{"formula": "La3NbO7", "sg": "Cmcm", "case": "electrons", "xc": "r2SCAN + SOC", "300 K Seebeck coefficient when doped to 1e+18 carriers per cubic centimeter [μV K⁻¹]": -672, "300 K Seebeck coefficient when doped to 1e+19 carriers per cubic centimeter [μV K⁻¹]": -474, "300 K Seebeck coefficient when doped to 1e+20 carriers per cubic centimeter [μV K⁻¹]": -276, "300 K Seebeck coefficient when doped to 1e+21 carriers per cubic centimeter [μV K⁻¹]": -84}
{"formula": "SrVAsO₆", "sg": "P3̄1c", "case": "hole carriers", "xc": "r2SCAN + SOC", "remark": "The holes are so heavy that they may hop rather than move in bands, which the calculation assumes", "300 K Seebeck coefficient when doped to 1e+18 carriers per cubic centimeter [μV K⁻¹]": 774, "300 K Seebeck coefficient when doped to 1e+19 carriers per cubic centimeter [μV K⁻¹]": 576, "300 K Seebeck coefficient when doped to 1e+20 carriers per cubic centimeter [μV K⁻¹]": 378, "300 K Seebeck coefficient when doped to 1e+21 carriers per cubic centimeter [μV K⁻¹]": 190}
{"formula": "Si₃C", "sg": "P4̄m2", "case": "hole carriers", "xc": "r2SCAN + SOC", "remark": "The undoped crystal's own electrons and holes change the coefficient by 10 μV/K or more up to 10²⁰ per cm³ at 300 K, up to 10²¹ at 600 K and up to 10²¹ at 900 K, and the second set's often at heavier doping and lower temperature too. Those values hang on the overlap, and on giving electrons and holes the same relaxation time. r2SCAN can close a real gap. HSE06 gives these bands no gap", "300 K Seebeck coefficient when doped to 1e+18 carriers per cubic centimeter [μV K⁻¹]": 12, "300 K Seebeck coefficient when doped to 1e+19 carriers per cubic centimeter [μV K⁻¹]": 13, "300 K Seebeck coefficient when doped to 1e+20 carriers per cubic centimeter [μV K⁻¹]": 22, "300 K Seebeck coefficient when doped to 1e+21 carriers per cubic centimeter [μV K⁻¹]": 52}
{"formula": "rhombohedral aluminum fluoride", "case": "free carriers (electrons)", "xc": "r2SCAN + SOC", "300 K Seebeck coefficient when doped to 1e+18 carriers per cubic centimeter [μV K⁻¹]": -416, "300 K Seebeck coefficient when doped to 1e+19 carriers per cubic centimeter [μV K⁻¹]": -224, "300 K Seebeck coefficient when doped to 1e+20 carriers per cubic centimeter [μV K⁻¹]": -74}